DFT results

Calculations on ordered In0.5Ga0.5P [Pmn2_1] (-2.25% biaxial strain in the (001) plane) with DFT (PBE) (remark: doubtful) yield a one-third of the trace of the high-frequency dielectric tensor of 11.00 and a long-wavelength refractive index n∞ averaged over polarisation directions of 3.316.